Simulation summary

Q: What does binary-encounter-Bethe (BEB) theory on G0W0 levels//ωB97X-D3(BJ) give for gaseous Sb(OH) (name: hydroxoantimony) (remark: not checked against measurements)?
A: The Maxwellian-averaged ionization rate coefficient at an electron temperature of 2 eV is 5.4e-16 m³/s, the Maxwellian-averaged ionization rate coefficient at an electron temperature of 3 eV is 3.1e-15 m³/s, the Maxwellian-averaged ionization rate coefficient at an electron temperature of 5 eV is 1.5e-14 m³/s and the Maxwellian-averaged ionization rate coefficient at an electron temperature of 10 eV is 6.1e-14 m³/s.

Task: estimate the binary-encounter-Bethe (BEB) theory on G0W0 levels//ωB97X-D3(BJ) result for gaseous SiH3(SiMe3) (name: (trimethylsilyl)silane) (remark: not checked against measurements).
Answer: Maxwellian-averaged ionization rate coefficient at an electron temperature of 2 eV 4.2e-16 m³/s, Maxwellian-averaged ionization rate coefficient at an electron temperature of 3 eV 3.7e-15 m³/s, Maxwellian-averaged ionization rate coefficient at an electron temperature of 5 eV 2.5e-14 m³/s and Maxwellian-averaged ionization rate coefficient at an electron temperature of 10 eV 1.3e-13 m³/s

Q: What does binary-encounter-Bethe (BEB) theory on G0W0 levels//ωB97X-D3(BJ) give for gaseous Fe(O2CH) (name: (formato)iron) (remark: not checked against measurements; a ground state's spin is unsure)?
A: The Maxwellian-averaged ionization rate coefficient at an electron temperature of 2 eV is 4.4e-16 m³/s, the Maxwellian-averaged ionization rate coefficient at an electron temperature of 3 eV is 2.5e-15 m³/s, the Maxwellian-averaged ionization rate coefficient at an electron temperature of 5 eV is 1.3e-14 m³/s and the Maxwellian-averaged ionization rate coefficient at an electron temperature of 10 eV is 6e-14 m³/s.

Task: estimate the binary-encounter-Bethe (BEB) theory on G0W0 levels//ωB97X-D3(BJ) result for gaseous GeF(dmamp) (name: (1-dimethylamino-2-methyl-2-propoxo)fluorogermanium) (remark: not checked against measurements).
Answer: Maxwellian-averaged ionization rate coefficient at an electron temperature of 2 eV 5.4e-16 m³/s, Maxwellian-averaged ionization rate coefficient at an electron temperature of 3 eV 4.4e-15 m³/s, Maxwellian-averaged ionization rate coefficient at an electron temperature of 5 eV 3e-14 m³/s and Maxwellian-averaged ionization rate coefficient at an electron temperature of 10 eV 1.6e-13 m³/s

Task: estimate the binary-encounter-Bethe (BEB) theory on G0W0 levels//ωB97X-D3(BJ) result for gaseous MoCpMe(CO)3 (name: tricarbonyl(cyclopentadienyl)(methyl)molybdenum) (remark: not checked against measurements).
Answer: Maxwellian-averaged ionization rate coefficient at an electron temperature of 2 eV 1.3e-15 m³/s, Maxwellian-averaged ionization rate coefficient at an electron temperature of 3 eV 8.2e-15 m³/s, Maxwellian-averaged ionization rate coefficient at an electron temperature of 5 eV 4.5e-14 m³/s and Maxwellian-averaged ionization rate coefficient at an electron temperature of 10 eV 2.1e-13 m³/s

Task: estimate the binary-encounter-Bethe (BEB) theory on G0W0 levels//ωB97X-D3(BJ) result for gaseous C2H5Br (name: bromoethane) (remark: not checked against measurements).
Answer: Maxwellian-averaged ionization rate coefficient at an electron temperature of 2 eV 2.7e-16 m³/s, Maxwellian-averaged ionization rate coefficient at an electron temperature of 3 eV 2.3e-15 m³/s, Maxwellian-averaged ionization rate coefficient at an electron temperature of 5 eV 1.5e-14 m³/s and Maxwellian-averaged ionization rate coefficient at an electron temperature of 10 eV 7.6e-14 m³/s

Task: estimate the binary-encounter-Bethe (BEB) theory on G0W0 levels//ωB97X-D3(BJ) result for gaseous ZnMe(OPh) (name: methyl(phenoxo)zinc) (remark: not checked against measurements).
Answer: Maxwellian-averaged ionization rate coefficient at an electron temperature of 2 eV 8.4e-16 m³/s, Maxwellian-averaged ionization rate coefficient at an electron temperature of 3 eV 5.6e-15 m³/s, Maxwellian-averaged ionization rate coefficient at an electron temperature of 5 eV 3.2e-14 m³/s and Maxwellian-averaged ionization rate coefficient at an electron temperature of 10 eV 1.5e-13 m³/s

Q: What does binary-encounter-Bethe (BEB) theory on G0W0 levels//ωB97X-D3(BJ) give for gaseous PtMe2(PMe3) (name: dimethyl(trimethylphosphine)platinum) (remark: not checked against measurements)?
A: The Maxwellian-averaged ionization rate coefficient at an electron temperature of 2 eV is 1.7e-15 m³/s, the Maxwellian-averaged ionization rate coefficient at an electron temperature of 3 eV is 1e-14 m³/s, the Maxwellian-averaged ionization rate coefficient at an electron temperature of 5 eV is 5.3e-14 m³/s and the Maxwellian-averaged ionization rate coefficient at an electron temperature of 10 eV is 2.4e-13 m³/s.

Q: What does binary-encounter-Bethe (BEB) theory on G0W0 levels//ωB97X-D3(BJ) give for gaseous InH3(C2H4) (name: (ethylene)trihydridoindium) (remark: not checked against measurements)?
A: The Maxwellian-averaged ionization rate coefficient at an electron temperature of 2 eV is 3.4e-16 m³/s, the Maxwellian-averaged ionization rate coefficient at an electron temperature of 3 eV is 2.7e-15 m³/s, the Maxwellian-averaged ionization rate coefficient at an electron temperature of 5 eV is 1.7e-14 m³/s and the Maxwellian-averaged ionization rate coefficient at an electron temperature of 10 eV is 8.2e-14 m³/s.

Q: What does binary-encounter-Bethe (BEB) theory on G0W0 levels//ωB97X-D3(BJ) give for gaseous BH2(AsH3) (name: (arsine)dihydridoboron) (remark: not checked against measurements)?
A: The Maxwellian-averaged ionization rate coefficient at an electron temperature of 2 eV is 8.6e-16 m³/s, the Maxwellian-averaged ionization rate coefficient at an electron temperature of 3 eV is 4.2e-15 m³/s, the Maxwellian-averaged ionization rate coefficient at an electron temperature of 5 eV is 1.9e-14 m³/s and the Maxwellian-averaged ionization rate coefficient at an electron temperature of 10 eV is 7.7e-14 m³/s.

Task: estimate the binary-encounter-Bethe (BEB) theory on Hartree-Fock orbitals with an ωB97M-V threshold result for gaseous Mo(CO)5(py) (name: pentacarbonyl(pyridine)molybdenum) (remark: not checked against measurements; its ionization threshold is unsure).
Answer: Maxwellian-averaged ionization rate coefficient at an electron temperature of 2 eV 1.5e-15 m³/s, Maxwellian-averaged ionization rate coefficient at an electron temperature of 3 eV 7.9e-15 m³/s, Maxwellian-averaged ionization rate coefficient at an electron temperature of 5 eV 4e-14 m³/s and Maxwellian-averaged ionization rate coefficient at an electron temperature of 10 eV 1.9e-13 m³/s

Task: estimate the binary-encounter-Bethe (BEB) theory on G0W0 levels//ωB97X-D3(BJ) result for gaseous SbEt3 (name: triethylantimony) (remark: not checked against measurements).
Answer: Maxwellian-averaged ionization rate coefficient at an electron temperature of 2 eV 9.5e-16 m³/s, Maxwellian-averaged ionization rate coefficient at an electron temperature of 3 eV 6.5e-15 m³/s, Maxwellian-averaged ionization rate coefficient at an electron temperature of 5 eV 3.8e-14 m³/s and Maxwellian-averaged ionization rate coefficient at an electron temperature of 10 eV 1.8e-13 m³/s

Q: What does binary-encounter-Bethe (BEB) theory on Hartree-Fock orbitals with an ωB97M-V threshold give for gaseous V(NHMe)4 (name: tetrakis(methylamido)vanadium) (remark: not checked against measurements)?
A: The Maxwellian-averaged ionization rate coefficient at an electron temperature of 2 eV is 7.3e-16 m³/s, the Maxwellian-averaged ionization rate coefficient at an electron temperature of 3 eV is 5.2e-15 m³/s, the Maxwellian-averaged ionization rate coefficient at an electron temperature of 5 eV is 3.2e-14 m³/s and the Maxwellian-averaged ionization rate coefficient at an electron temperature of 10 eV is 1.6e-13 m³/s.

Q: What does binary-encounter-Bethe (BEB) theory on G0W0 levels//ωB97X-D3(BJ) give for gaseous ZrH4 (name: zirconium tetrahydride) (remark: not checked against measurements)?
A: The Maxwellian-averaged ionization rate coefficient at an electron temperature of 2 eV is 2.6e-16 m³/s, the Maxwellian-averaged ionization rate coefficient at an electron temperature of 3 eV is 2.2e-15 m³/s, the Maxwellian-averaged ionization rate coefficient at an electron temperature of 5 eV is 1.4e-14 m³/s and the Maxwellian-averaged ionization rate coefficient at an electron temperature of 10 eV is 6.2e-14 m³/s.

Q: What does binary-encounter-Bethe (BEB) theory on G0W0 levels//ωB97X-D3(BJ) give for gaseous SiHFClBr (name: bromochlorofluorosilane) (remark: not checked against measurements)?
A: The Maxwellian-averaged ionization rate coefficient at an electron temperature of 2 eV is 1.7e-16 m³/s, the Maxwellian-averaged ionization rate coefficient at an electron temperature of 3 eV is 1.7e-15 m³/s, the Maxwellian-averaged ionization rate coefficient at an electron temperature of 5 eV is 1.3e-14 m³/s and the Maxwellian-averaged ionization rate coefficient at an electron temperature of 10 eV is 7.4e-14 m³/s.

Task: estimate the binary-encounter-Bethe (BEB) theory on G0W0 levels//ωB97X-D3(BJ) result for gaseous AlHCl (name: chlorohydridoaluminium) (remark: not checked against measurements).
Answer: Maxwellian-averaged ionization rate coefficient at an electron temperature of 2 eV 3.5e-16 m³/s, Maxwellian-averaged ionization rate coefficient at an electron temperature of 3 eV 2.4e-15 m³/s, Maxwellian-averaged ionization rate coefficient at an electron temperature of 5 eV 1.4e-14 m³/s and Maxwellian-averaged ionization rate coefficient at an electron temperature of 10 eV 6.3e-14 m³/s

Task: estimate the binary-encounter-Bethe (BEB) theory on Hartree-Fock orbitals with an ωB97M-V threshold result for gaseous Co(vtms)(CO)2(NO) (name: dicarbonyl(nitrosyl)(vinyltrimethylsilane)cobalt) (remark: not checked against measurements; its ionization threshold is unsure; spin-contaminated).
Answer: Maxwellian-averaged ionization rate coefficient at an electron temperature of 2 eV 4.7e-16 m³/s, Maxwellian-averaged ionization rate coefficient at an electron temperature of 3 eV 3.7e-15 m³/s, Maxwellian-averaged ionization rate coefficient at an electron temperature of 5 eV 2.6e-14 m³/s and Maxwellian-averaged ionization rate coefficient at an electron temperature of 10 eV 1.5e-13 m³/s

Q: What does binary-encounter-Bethe (BEB) theory on Hartree-Fock orbitals with an ωB97M-V threshold give for gaseous OsO2 (name: osmium dioxide) (remark: not checked against measurements)?
A: The Maxwellian-averaged ionization rate coefficient at an electron temperature of 2 eV is 1.1e-16 m³/s and the Maxwellian-averaged ionization rate coefficient at an electron temperature of 3 eV is 9.8e-16 m³/s.

Q: What does binary-encounter-Bethe (BEB) theory on G0W0 levels//ωB97X-D3(BJ) give for gaseous AsCl2(OEt) (name: dichloro(ethoxy)arsine) (remark: not checked against measurements)?
A: The Maxwellian-averaged ionization rate coefficient at an electron temperature of 2 eV is 3.1e-16 m³/s, the Maxwellian-averaged ionization rate coefficient at an electron temperature of 3 eV is 3e-15 m³/s, the Maxwellian-averaged ionization rate coefficient at an electron temperature of 5 eV is 2.2e-14 m³/s and the Maxwellian-averaged ionization rate coefficient at an electron temperature of 10 eV is 1.2e-13 m³/s.

Q: What does binary-encounter-Bethe (BEB) theory on G0W0 levels//ωB97X-D3(BJ) give for gaseous Ir(CO)3(NO) (name: tricarbonyl(nitrosyl)iridium) (remark: not checked against measurements)?
A: The Maxwellian-averaged ionization rate coefficient at an electron temperature of 2 eV is 5.6e-16 m³/s, the Maxwellian-averaged ionization rate coefficient at an electron temperature of 3 eV is 3.8e-15 m³/s, the Maxwellian-averaged ionization rate coefficient at an electron temperature of 5 eV is 2.3e-14 m³/s and the Maxwellian-averaged ionization rate coefficient at an electron temperature of 10 eV is 1.1e-13 m³/s.

Task: estimate the binary-encounter-Bethe (BEB) theory on G0W0 levels//ωB97X-D3(BJ) result for gaseous GaCl2(AsH3) (name: (arsine)dichlorogallium) (remark: not checked against measurements).
Answer: Maxwellian-averaged ionization rate coefficient at an electron temperature of 2 eV 5.8e-16 m³/s, Maxwellian-averaged ionization rate coefficient at an electron temperature of 3 eV 4.3e-15 m³/s, Maxwellian-averaged ionization rate coefficient at an electron temperature of 5 eV 2.6e-14 m³/s and Maxwellian-averaged ionization rate coefficient at an electron temperature of 10 eV 1.2e-13 m³/s

Task: estimate the binary-encounter-Bethe (BEB) theory on G0W0 levels//ωB97X-D3(BJ) result for gaseous NHtBu (name: tert-butylaminyl radical) (remark: not checked against measurements).
Answer: Maxwellian-averaged ionization rate coefficient at an electron temperature of 2 eV 2.1e-16 m³/s, Maxwellian-averaged ionization rate coefficient at an electron temperature of 3 eV 2e-15 m³/s, Maxwellian-averaged ionization rate coefficient at an electron temperature of 5 eV 1.5e-14 m³/s and Maxwellian-averaged ionization rate coefficient at an electron temperature of 10 eV 8.8e-14 m³/s

Task: estimate the binary-encounter-Bethe (BEB) theory on G0W0 levels//ωB97X-D3(BJ) result for gaseous Hf(NH2)3 (name: triamidohafnium) (remark: not checked against measurements).
Answer: Maxwellian-averaged ionization rate coefficient at an electron temperature of 2 eV 1.9e-15 m³/s, Maxwellian-averaged ionization rate coefficient at an electron temperature of 3 eV 8.2e-15 m³/s, Maxwellian-averaged ionization rate coefficient at an electron temperature of 5 eV 3.4e-14 m³/s and Maxwellian-averaged ionization rate coefficient at an electron temperature of 10 eV 1.3e-13 m³/s

Q: What does binary-encounter-Bethe (BEB) theory on G0W0 levels//ωB97X-D3(BJ) give for gaseous GeMe3(OPh) (name: trimethyl(phenoxy)germane) (remark: not checked against measurements)?
A: The Maxwellian-averaged ionization rate coefficient at an electron temperature of 2 eV is 9e-16 m³/s, the Maxwellian-averaged ionization rate coefficient at an electron temperature of 3 eV is 6.6e-15 m³/s, the Maxwellian-averaged ionization rate coefficient at an electron temperature of 5 eV is 4e-14 m³/s and the Maxwellian-averaged ionization rate coefficient at an electron temperature of 10 eV is 2e-13 m³/s.

Q: What does binary-encounter-Bethe (BEB) theory on G0W0 levels//ωB97X-D3(BJ) give for gaseous As(NH2) (name: amidoarsenic) (remark: not checked against measurements; a ground state's spin is unsure)?
A: The Maxwellian-averaged ionization rate coefficient at an electron temperature of 2 eV is 5.5e-16 m³/s, the Maxwellian-averaged ionization rate coefficient at an electron temperature of 3 eV is 3.2e-15 m³/s, the Maxwellian-averaged ionization rate coefficient at an electron temperature of 5 eV is 1.5e-14 m³/s and the Maxwellian-averaged ionization rate coefficient at an electron temperature of 10 eV is 6.3e-14 m³/s.

Task: estimate the binary-encounter-Bethe (BEB) theory on G0W0 levels//ωB97X-D3(BJ) result for gaseous GaH3(PMe3) (name: trihydrido(trimethylphosphine)gallium) (remark: not checked against measurements).
Answer: Maxwellian-averaged ionization rate coefficient at an electron temperature of 2 eV 5.4e-16 m³/s, Maxwellian-averaged ionization rate coefficient at an electron temperature of 3 eV 4.1e-15 m³/s, Maxwellian-averaged ionization rate coefficient at an electron temperature of 5 eV 2.6e-14 m³/s and Maxwellian-averaged ionization rate coefficient at an electron temperature of 10 eV 1.3e-13 m³/s

Task: estimate the binary-encounter-Bethe (BEB) theory on Hartree-Fock orbitals with an ωB97M-V threshold result for gaseous CoCl2(NH2) (name: amidodichlorocobalt) (remark: not checked against measurements; Hartree-Fock's electronic state differs from DFT's, so it's rougher).
Answer: Maxwellian-averaged ionization rate coefficient at an electron temperature of 2 eV 2.7e-16 m³/s, Maxwellian-averaged ionization rate coefficient at an electron temperature of 3 eV 2.4e-15 m³/s, Maxwellian-averaged ionization rate coefficient at an electron temperature of 5 eV 1.6e-14 m³/s and Maxwellian-averaged ionization rate coefficient at an electron temperature of 10 eV 8.1e-14 m³/s

Task: estimate the binary-encounter-Bethe (BEB) theory on G0W0 levels//ωB97X-D3(BJ) result for gaseous LaEt3 (name: triethyllanthanum) (remark: not checked against measurements).
Answer: Maxwellian-averaged ionization rate coefficient at an electron temperature of 2 eV 2.1e-15 m³/s, Maxwellian-averaged ionization rate coefficient at an electron temperature of 3 eV 1.1e-14 m³/s, Maxwellian-averaged ionization rate coefficient at an electron temperature of 5 eV 5.2e-14 m³/s and Maxwellian-averaged ionization rate coefficient at an electron temperature of 10 eV 2.2e-13 m³/s

Task: estimate the binary-encounter-Bethe (BEB) theory on Hartree-Fock orbitals with an ωB97M-V threshold result for gaseous V(NtBu)I3 (name: (tert-butylimido)triiodovanadium) (remark: not checked against measurements; its ionization threshold is unsure).
Answer: Maxwellian-averaged ionization rate coefficient at an electron temperature of 2 eV 1.2e-15 m³/s, Maxwellian-averaged ionization rate coefficient at an electron temperature of 3 eV 8.7e-15 m³/s, Maxwellian-averaged ionization rate coefficient at an electron temperature of 5 eV 5e-14 m³/s and Maxwellian-averaged ionization rate coefficient at an electron temperature of 10 eV 2.3e-13 m³/s

Task: estimate the binary-encounter-Bethe (BEB) theory on G0W0 levels//ωB97X-D3(BJ) result for gaseous Mo(CO)5(PH3) (name: pentacarbonyl(phosphine)molybdenum) (remark: not checked against measurements).
Answer: Maxwellian-averaged ionization rate coefficient at an electron temperature of 2 eV 1.2e-15 m³/s, Maxwellian-averaged ionization rate coefficient at an electron temperature of 3 eV 7.2e-15 m³/s, Maxwellian-averaged ionization rate coefficient at an electron temperature of 5 eV 3.8e-14 m³/s and Maxwellian-averaged ionization rate coefficient at an electron temperature of 10 eV 1.8e-13 m³/s

Q: What does binary-encounter-Bethe (BEB) theory on G0W0 levels//ωB97X-D3(BJ) give for gaseous SiH2(OiPr) (name: dihydrido(isopropoxo)silicon) (remark: not checked against measurements)?
A: The Maxwellian-averaged ionization rate coefficient at an electron temperature of 2 eV is 4e-16 m³/s, the Maxwellian-averaged ionization rate coefficient at an electron temperature of 3 eV is 3e-15 m³/s, the Maxwellian-averaged ionization rate coefficient at an electron temperature of 5 eV is 1.9e-14 m³/s and the Maxwellian-averaged ionization rate coefficient at an electron temperature of 10 eV is 9.9e-14 m³/s.

Task: estimate the binary-encounter-Bethe (BEB) theory on Hartree-Fock orbitals with an ωB97M-V threshold result for gaseous SeH(NMe2) (name: (dimethylamido)hydridoselenium) (remark: not checked against measurements).
Answer: Maxwellian-averaged ionization rate coefficient at an electron temperature of 2 eV 5.1e-16 m³/s